DFT results

PET-OMat-S (machine-learned potential) gives chromium on the tungsten site (Cr_W) in WMoSe2Te2 (P3m1) (1/4 substitution) (remark: doubtful: it includes the strain energy of another functional's geometry) an energy of substitution of 0.05 eV.
DFT (PBE) gives HfZrSiGeO8 (I-4m2) a hole effective mass (harmonic mean over directions) of 2.817 m₀, a highest Γ-point phonon frequency of the simulation cell of 937.9 cm⁻¹ and a ΔH_mix relative to HfZrSi2O8 (I-4m2) and HfZrGe2O8 (I-4m2) of 6.919 meV per atom.